Computed values

With PW91, we obtain for Nb2CN (P3m1) (remark: doubtful: it includes the strain energy of another functional's geometry) a relative energy taking the P-3m1 atomic ordering with 8% unlike-species pairs as zero of -15.22 meV per atom.